* MnNi2Zn in Fm-3m: r2SCAN+rVV10 N(E) within ~0.2 eV of EF 0.290 states/eV per atom, average Fermi velocity 6.971 10⁵ m/s, spin polarization around the Fermi energy 10.11 %, maximum atom-resolved spin moment 3.705 Bohr magnetons
* (100)-oriented Ga2SbS4 surface in I4/m, d_slab = 7.2 Å: rev-vdW-DF2 E_vac − EF 5.61 eV